First-principles data

Calculations on Mn2CoZn (space group P4mm) with r²SCAN yield a density of 7.46 g/cm³, an energy above competing phases of 77 meV/atom, a cohesive energy of 3.27 eV/atom and a states at Fermi level of 0.35 per eV per atom.